First-principles data

| Formula | System | Theory | Remark | Result |
|---|---|---|---|---|
| a-Al2O3 slab with 7.2 surface OH per nm² | reaction C3H9OSi* + H2 → C3H10OSi + H* at a full inhibitor layer of chlorotrimethylsilane (bound by SiMe3Cl + H* → SiC3H9* + HCl; 2.7 per nm²), in-plane cell area 1.11 nm², pressure of the gas 10 Pa | transition-state theory on ωB97M-V//r²SCAN+rVV10 | r2SCAN+rVV10 missed its lab check on layers' densities and losses; one patch of a glass that a learned potential made; other bonds change too; the slab has a lower form | log10 of the net rate per site in s⁻¹, ignoring competing reactions (150 °C) -20.3; log10 of the net rate per site in s⁻¹, ignoring competing reactions (250 °C) -15.1; log10 of the net rate per site in s⁻¹, ignoring competing reactions (350 °C) -12.1; log10 of the net rate per site in s⁻¹, ignoring competing reactions (450 °C) -10.1 |
| a-SiO2 slab with 4.1 surface OH per nm² | reaction [C2H3O2]* + HfCl4 → Cl* + [C2H3O2]HfCl3 at a full inhibitor layer of acetic acid (bound by AcOH + OH* → C2H3O2* + H2O; 3.4 per nm²), less one molecule per cell,, in-plane cell area 1.45 nm², pressure of the gas 10 Pa | transition-state theory on ωB97M-V//r²SCAN+rVV10 | not checked against measurements; one patch of a glass that a learned potential made; the slab has a lower form; with estimated vibrations | log10 of the net rate per site in s⁻¹, ignoring competing reactions (150 °C) -4.1; log10 of the net rate per site in s⁻¹, ignoring competing reactions (250 °C) -1.6; log10 of the net rate per site in s⁻¹, ignoring competing reactions (350 °C) -1.3 |
| clean W(110) surface | reaction [O]* + Mo(CO)6 → [O]Mo(CO)5* + CO at a full inhibitor layer of CF3COOH (bound by CF3COOH → C2OF3* + O* + ½ H2; 3.4 per nm²), less one molecule per cell,, in-plane cell area 1.48 nm², pressure of the gas 10 Pa | transition-state theory on r²SCAN+rVV10 | not checked against measurements; an upper limit; with estimated vibrations | log10 of the net rate per site in s⁻¹, ignoring competing reactions (150 °C) 4.1; log10 of the net rate per site in s⁻¹, ignoring competing reactions (250 °C) 4.1; log10 of the net rate per site in s⁻¹, ignoring competing reactions (350 °C) 4.1 |
| a-HfO2 slab with 6.7 surface OH per nm² | reaction O-H* + SiH3Me → O-SiH2Me* + H2 (SiH3Me = methylsilane), in-plane cell area 1.19 nm², pressure of the gas 10 Pa | transition-state theory on HSE06-D3(BJ)//r²SCAN+rVV10 | r2SCAN+rVV10 missed its lab check on sticking probabilities; one patch of a glass that a learned potential made; other bonds change too | log10 of the net rate per site in s⁻¹, ignoring competing reactions (150 °C) -1.4; log10 of the net rate per site in s⁻¹, ignoring competing reactions (250 °C) -1.2; log10 of the net rate per site in s⁻¹, ignoring competing reactions (350 °C) -1.0; log10 of the net rate per site in s⁻¹, ignoring competing reactions (450 °C) -0.9 |
| bare TiN(100) | reaction [CH3O]* + Ru(EtCp)2 → EtCp* + [CH3O]Ru(EtCp) (Ru(EtCp)2 = bis(ethylcyclopentadienyl)ruthenium) at a full inhibitor layer of trimethoxy(phenyl)silane (bound by SiPh(OMe)3 → SiC8H11O2* + CH3O*; 1.1 per nm²), 1.78 nm² cell, gas at 10 Pa | transition-state theory on rev-vdW-DF2//r²SCAN+rVV10 | not checked against measurements; no saddle was found; the products lie above the transition state; with estimated vibrations | log10 of the net rate per site in s⁻¹, ignoring competing reactions (150 °C) -38.6; log10 of the net rate per site in s⁻¹, ignoring competing reactions (250 °C) -30.6; log10 of the net rate per site in s⁻¹, ignoring competing reactions (350 °C) -25.2 |
| amorphous Si3N4 with 4.3 NH2 and 4.3 NH per nm² | reaction [C5H7O2]* + Mo(NtBu)2(NMe2)2 → NMe2* + [C5H7O2]Mo(NtBu)2(NMe2) (Mo(NtBu)2(NMe2)2 = bis(tert-butylimido)bis(dimethylamido)molybdenum) at a full inhibitor layer of acetylacetone (enol) (bound by Hacac + NH2* → C5H7O2* + NH3; 3.4 per nm²), less one molecule per cell,, 1.16 nm² cell, gas at 10 Pa | transition-state theory on ωB97M-V//r²SCAN+rVV10 | not checked against measurements; crowded by its periodic images; from a constrained structure, not a true saddle; its edge-sharing tetrahedra may be unusually reactive; one patch of a glass that a learned potential made; the final products' energy is unknown; the slab has a lower form; with estimated vibrations | log10 of the net rate per site in s⁻¹, ignoring competing reactions (150 °C) -47.4; log10 of the net rate per site in s⁻¹, ignoring competing reactions (250 °C) -39.3; log10 of the net rate per site in s⁻¹, ignoring competing reactions (350 °C) -33.8 |
| clean Ru(0001) surface | reaction RuCpEt(CO)2 → C9H9O2Ru* + H* (by C-H scission; RuCpEt(CO)2 = dicarbonyl(cyclopentadienyl)(ethyl)ruthenium) at a full inhibitor layer of acetylacetone (enol) (bound by Hacac → C5H7O2* + ½ H2; 2.5 per nm²), in-plane cell area 1.57 nm², pressure of the gas 10 Pa | transition-state theory on optB88-vdW//r²SCAN+rVV10 | not checked against measurements; assumes that the H is carried off; the inhibitors move aside, over an unknown barrier; with estimated vibrations | log10 of the net rate per site in s⁻¹, ignoring competing reactions (150 °C) -5.6; log10 of the net rate per site in s⁻¹, ignoring competing reactions (250 °C) -5.1; log10 of the net rate per site in s⁻¹, ignoring competing reactions (350 °C) -4.7 |
| bare Cu(111) | reaction Hf(OtBu)4 → C16H35HfO4* + H* (by C-H scission; Hf(OtBu)4 = tetrakis(tert-butoxo)hafnium) at a full inhibitor layer of pyridine (bound by pyridine → C5H4N* + ½ H2; 4.7 per nm²), 1.48 nm² cell, gas at 10 Pa | transition-state theory on rev-vdW-DF2//r²SCAN+rVV10 | not checked against measurements; a higher saddle may lie on the way; assumes that the H is carried off; the inhibitors move aside, over an unknown barrier; with estimated vibrations | log10 of the net rate per site in s⁻¹, ignoring competing reactions (150 °C) -35.7; log10 of the net rate per site in s⁻¹, ignoring competing reactions (250 °C) -30.0; log10 of the net rate per site in s⁻¹, ignoring competing reactions (350 °C) -26.0 |